Simulation summary

Within PET-MAD-S 1.6+D3(BJ) (machine-learned potential), ScInAlN3 (Cm) (-3.6% biaxial strain in the (001) plane, other dimensions held) is found to have an energy relative to the unstrained structure of 50.09 meV per atom and an avg. in-plane stress (+ = tension) of -23.18 GPa.
1T-HfS2 (P-3m1, No. 164) (+2.4% (0001) biaxial strain, out-of-plane dimension fixed) was studied in PBE+D3(BJ), where its energy relative to the unstrained structure equals 12.41 meV per atom and its avg. in-plane stress (+ = tension) equals 3.793 GPa.
Within DFT-PBEsol, SD-Li2PNO2 (+3% (010) biaxial strain, out-of-plane dimension fixed) is found to have an energy relative to the unstrained structure of 10.65 meV per atom and an avg. in-plane stress (+ = tension) of 6.150 GPa.
Within PET-MAD-S 1.6 (machine-learned potential), Ta4VCN4 (Cm, No. 8) ([001] axis strained uniaxially by -3%) is found to have an energy relative to the unstrained structure of 14.80 meV per atom and a uniaxial stress (tension positive) of -15.63 GPa.
Within DFT-PBE, Mg6S3Te2Se (P31m, No. 157) (+1% (0001) biaxial strain, out-of-plane dimension fixed) is found to have an energy relative to the unstrained structure of 1.698 meV per atom and an avg. in-plane stress (+ = tension) of 0.981 GPa.
Within EAM (force field), 2H-Ag (-3% (0001) biaxial strain) is found to have an energy relative to the unstrained structure of 22.08 meV per atom and an avg. in-plane stress (+ = tension) of -7.457 GPa.
WGeSi (C2/m, No. 12) (+1.2% (010) biaxial strain) was studied in PET-OMAD-S (machine-learned potential), where its energy relative to the unstrained structure equals 5.392 meV per atom and its avg. in-plane stress (+ = tension) equals 4.970 GPa.
ordered Hf0.5Zr0.5O2 (P-4m2, No. 115) ([100] axis strained uniaxially by -2%) was studied in DFT-PBE, where its energy relative to the unstrained structure equals 3.083 meV per atom and its uniaxial stress (tension positive) equals -4.322 GPa.
Within Stillinger-Weber (force field), 10H-ZnS (P63mc) (+3% biaxial strain in the (10-10) plane, other dimensions held) is found to have an energy relative to the unstrained structure of 16.86 meV per atom and an avg. in-plane stress (+ = tension) of 4.443 GPa.
TaWS2Se2 (P3m1, No. 156) (+1.5% (0001) biaxial strain) was studied in r2SCAN+rVV10, where its energy relative to the unstrained structure equals 6.913 meV per atom and its avg. in-plane stress (+ = tension) equals 3.648 GPa.
hexagonal CsMgCl3 (P6_3/mmc, No. 194) (-3% (0001) biaxial strain) was studied in PET-OMAD-S (machine-learned potential), where its energy relative to the unstrained structure equals 6.609 meV per atom and its avg. in-plane stress (+ = tension) equals -1.415 GPa.
Within MACE-MPA-0+D3(BJ) (machine-learned potential), Rb2Pd3Se4 (Fddd, No. 70) (+1.5% (001) biaxial strain, out-of-plane dimension fixed) is found to have an energy relative to the unstrained structure of 2.607 meV per atom and an avg. in-plane stress (+ = tension) of 1.027 GPa.
ordered GaAs0.25Sb0.75 (Amm2, No. 38) ([010] axis strained uniaxially by +0.5%) was studied in DFT-PBE, where its energy relative to the unstrained structure equals 0.179 meV per atom and its uniaxial stress (tension positive) equals 0.399 GPa.
Within DFT-PBEsol, In2GeSiO7 (Cm, No. 8) ([100] axis strained uniaxially by -2%) is found to have an energy relative to the unstrained structure of 1.694 meV per atom and a uniaxial stress (tension positive) of -1.994 GPa.
Within DFT-PBE, BaTiO3 (I4/m) (+2% biaxial strain in the (001) plane, other dimensions held) is found to have an energy relative to the unstrained structure of 4.352 meV per atom and an avg. in-plane stress (+ = tension) of 2.423 GPa.
Within DFT-PBE, ordered InP0.2Sb0.8 (R3m, No. 160) (sheared by +2.25% between the [0001] and [1-100] axes) is found to have an energy relative to the unstrained structure of 0.974 meV per atom and a shear stress τ of 0.400 GPa.
Ba2SnTiO6 (P4/mmm, No. 123) (uniaxial ε_[100] = +3%, ε_⊥ = 0) was studied in PET-OMat-S (machine-learned potential), where its energy relative to the unstrained structure equals 9.073 meV per atom and its uniaxial stress (tension positive) equals 6.626 GPa.
rutile-type WO2 (+1.2% (001) biaxial strain) was studied in PET-OMAD-S (machine-learned potential), where its energy relative to the unstrained structure equals 5.858 meV per atom and its avg. in-plane stress (+ = tension) equals 7.141 GPa.
Within PET-OMat-S (machine-learned potential), Fe3Ni2 (P4/mmm, No. 123) (+1.5% (100) biaxial strain, out-of-plane dimension fixed) is found to have an energy relative to the unstrained structure of 6.812 meV per atom and an avg. in-plane stress (+ = tension) of 6.236 GPa.
Within PET-MAD-S 1.6 (machine-learned potential), Ti2Ni (Fd-3m, No. 227) ([001] axis strained uniaxially by -1.2%) is found to have an energy relative to the unstrained structure of 0.589 meV per atom and a uniaxial stress (tension positive) of -1.004 GPa.
ordered Hg0.5Zn0.5Se (R3m, No. 160) (+2% (0001) biaxial strain) was studied in Stillinger-Weber (force field), where its energy relative to the unstrained structure equals 6.920 meV per atom and its avg. in-plane stress (+ = tension) equals 2.158 GPa.
Within DFT (r2SCAN), BiVO4 (P4/nbm) (+2.4% uniaxial strain along [100], other dimensions held) is found to have an energy relative to the unstrained structure of 3.814 meV per atom and a uniaxial stress (tension positive) of 3.879 GPa.
Within Tersoff (force field), GeSi3 (P3m1) (+1.6% uniaxial strain along [0001]) is found to have an energy relative to the unstrained structure of 2.686 meV per atom and a uniaxial stress (tension positive) of 2.604 GPa.
TiWO5 (Pmc2_1, No. 26) (sheared by +1.5% between the [001] and [010] axes) was studied in DFT-PBEsol, where its energy relative to the unstrained structure equals 0.251 meV per atom and its shear stress τ equals 0.323 GPa.